Computed values

According to r²SCAN, NaCoS2 [P-3m1] has an average Bader volume per Na atom of 8.8 Å^3, an average Bader volume per Co atom of 9.3 Å^3 and an average Bader volume per S atom of 23.2 Å^3.
According to r2SCAN+rVV10, Tl2Hg3S4 [C2/c] has an electron effective mass mn* (density of states) of 0.34 m₀, a conduction-band effective DOS at 300 K of 5.1e+18 cm^-3, a gap to the next-higher conduction band of 0.55 eV, a hole mass of 1.0 m₀, a mdh* of 3.7 m₀ and a 300 K effective density of valence-band states NV of 1.8e+20 cm^-3.
At the r2SCAN+rVV10 level, Bi2GaSe4Cl [C2/m] shows a Bader partial charge averaged over Bi sites of 1.23 e, a Bader partial charge averaged over Ga sites of 1.13 e, a Bader partial charge averaged over Se sites of -0.72 e and a Bader partial charge averaged over Cl sites of -0.72 e.
At the r²SCAN level, BaCaAu2Ga2 [P-3m1] shows an absolute value of the nuclear quadrupole coupling constant of calcium of 0.798 MHz, a highest NQR transition frequency for Ca of 0.171 MHz, a Vzz(Ga) of 10.6 ×10²¹ V/m², a ηQ(Ga) of 0.00, an absolute value of the nuclear quadrupole coupling constant of gallium of 43.7 MHz and a highest NQR transition frequency for Ga of 21.8 MHz.
At the r²SCAN level, Zr2Au2Zn15 [R-3m] shows a R(450 nm) of 51 %, a R(550 nm) of 49 %, a R(633 nm) of 52 % and a R(650 nm) of 54 %.
According to HSE06, Na2TlGaSe4 [I-42m] has a theoretical minimum direct band gap of 2.16 eV, a theoretical E_gap with SO coupling of 1.96 eV and a theoretical direct gap Eg,dir with spin-orbit coupling included of 2.11 eV.
At the r²SCAN level, MgTa6C3S6 [C2/m] shows a C11 of 278 GPa, a C12 of 73.9 GPa, a C13 of 47.1 GPa, a C22 of 277 GPa, a C23 of 47.6 GPa and a C33 of 136 GPa.
At the r²SCAN level, SrLa2SnN4 [Cmcm] shows a first-neighbor distance r(Sn–N) of 2.05 Å, a first-neighbor distance r(La–N) of 2.41 Å and a first-neighbor distance r(Sr–N) of 2.83 Å.